[LAK on r²SCAN geometries] a-InGaZnO₄ (low density, 5.24 g/cc), In atom (neighbours O at 2.03, 2.17, 2.25 and 2.33 Å; nearest metal In at 2.99 Å; 2.25 Å from the defect) with the most spin in its sphere at an O vacancy holding one H (charge 0; as H on metal; the missing O was bonded to 2 In and 2 Zn; nearest metals In at 1.8 Å, In at 2.2 Å, Zn at 2.3 Å, Zn at 2.5 Å and Ga at 4.0 Å) (remark: not checked against measurements; a learned potential made the glass; the isotropic part lacks core polarization; this form is never the stable one in HSE06): ¹¹⁵In isotropic hyperfine coupling constant = 4101 MHz, weakest principal hyperfine coupling to the indium-115 nucleus = 4020 MHz, ¹¹⁵In hyperfine coupling tensor principal component (intermediate in magnitude) = 4029 MHz, principal ¹¹⁵In hyperfine coupling constant of greatest magnitude = 4255 MHz